DFT results

1. intermetallic TbTi2Ga4 in I4/mmm, niobium-for-titanium substitution, 1-in-8 replacement: PBEsol lattice parameter along the a axis 6.678 Å, unit-cell parameter c 5.389 Å, ⟨d_NN⟩ (dopant site, 10-fold coordination) 2.759 Å, relative change in mean atomic volume 0.307 %
2. gold indium tin antimonide (Au2In2SnSb) in P-4m2, germanium-for-antimony substitution, 1-in-4 replacement: r2SCAN lattice parameter along the a axis 4.695 Å, unit-cell parameter c 6.658 Å, ⟨d_NN⟩ (dopant site, 4-fold coordination) 2.834 Å, relative change in mean atomic volume -1.591 %
3. barium titanium tin oxide (Ba2TiSnO6) in Fm-3m, nitrogen-for-oxygen substitution, 1-in-24 replacement: r2SCAN lattice parameter along the a axis 8.139 Å, ⟨d_NN⟩ (dopant site, 2-fold coordination) 2.047 Å, relative change in mean atomic volume 0.561 %
4. γ-Y2Si2O7, sulfur-for-oxygen substitution (site 3 of 4), 3.57% S-doped: HSE06 lattice parameter along the a axis 4.717 Å, unit cell dimension b 10.91 Å, unit-cell parameter c 5.661 Å, mean dopant–nearest-neighbour distance 2.093 Å, relative change in mean atomic volume 2.009 %